Simulation summary

La2FeGaC (space group P4/mmm) by PBEsol+SOC -> magnetic moment 0.1 μB/atom